Simulation summary

Crystal  Space group  Case  Theory  Remark  Result  experimental value
Ga2InN3  P3m1  -  PBEsol+D3(BJ)  -  formation energy -0.4 eV/atom  -
anti-CdCl2-type dicesium oxide  R-3m  -0.75% isotropic strain within the (0001) plane  DFT-PBEsol  -  lowest optical phonon at the zone centre (negative if imaginary) 51.15 cm⁻¹  -
MgNiGeO4  Imma  -  PBE+U  -  formation energy -2.2 eV/atom  -
Mo3NaSe3  P6_3/m  -0.5% isotropic strain within the (11-20) plane  DFT-PBE  -  theoretical band gap 0.0 eV  -
Pt3Ni3GeSi2  P-6  -  PET-OMat-S (machine-learned potential)  -  formation energy -0.5 eV/atom  -
SnO2  -  sheet  HSE06@PBE  -  theoretical band gap 4.4 eV  -
CdGeBr6  R3  on the lattice of CdSnBr6  PBE+D3(BJ)  -  lowest optical phonon at the zone centre (negative if imaginary) 40.31 cm⁻¹; mean electronic relative permittivity 4.367; long-wavelength refractive index (mean over directions) 2.090  -
Ge3Sn  P-4m2  -  vdW-DF  -  volume 29 Å³/atom  -
As2K2Pb  Ibam  lattice fixed to that of K2GeAs2  DFT (r2SCAN)  -  theoretical smallest direct gap 0.715 eV  -
LiAlF4  Cmmm  -  DFT-PBEsol  -  electron effective mass 0.61 m_e  -
CaZrPd2Pb  Cmmm  -  DFT-PBE  -  theoretical band gap 0.0 eV  -
HfO4Sn  P4/mmm  lattice fixed to that of HfTiO4  DFT (r2SCAN)  -  mean distance to the nearest neighbour 2.133 Å; mean distance from the Sn site to its 8 nearest neighbours 2.134 Å  -
NiCuAl  I-4m2  -  MACE-MPA-0 (machine-learned potential)  -  lowest optical phonon at the zone centre (negative if imaginary) 175.4 cm⁻¹  -
AlN4Sc3  Cmmm  uniaxially strained by +1% along [001]  DFT (LDA)  -  lattice constant a 6.122 Å; lattice constant b 8.706 Å; lattice constant c 3.106 Å; density 4.371 g/cm³; mean distance to the nearest neighbour 2.154 Å; shortest distance from Sc to its first shell of neighbours 2.178 Å  -
RuW  R-3m  -  DFT (r2SCAN)  -  volume 15 Å³/atom  -
N3Sc2Y  Immm  -  PET-OMAD-S (machine-learned potential)  -  lowest optical phonon at the zone centre (negative if imaginary) 187.3 cm⁻¹  -
bcc scandium  -  -  AM05  -  bulk modulus 58 GPa  Sc (α, close-packed hexagonal, P63/mmc): bulk modulus = 56.6 GPa (300 K)
MoS3SeW  P3m1  -  PBE+D3(BJ)  doubtful  electron effective mass 0.68 m_e  -
AsIn2P  P-4m2  -  B3LYP  -  theoretical band gap 1.1 eV  -
Zr2NbRu3Si3  Amm2  -2% uniaxial strain along [010]  DFT-PBE  -  theoretical band gap 0.0 eV  -
GeSiTi2  P2/m  +3% isotropic strain within the (001) plane  PET-OMAD-S (machine-learned potential)  -  lowest optical phonon at the zone centre (negative if imaginary) 86.80 cm⁻¹  -
AsGa3P2  P-4m2  uniaxially strained by +0.75% along [100]  PBE0@PBE  -  theoretical band gap 2.7 eV  -
GaInSeTe  P4mm  -  WC  doubtful: the k-mesh, or the interpolation on it, may be too coarse  density of states within about 0.2 eV of the Fermi level 0.438 states/eV per atom  -
Cd3MgS6Zn2  P3m1  -  DFT (LDA)  -  hole mass (harmonic mean over directions) 0.409 m_e  -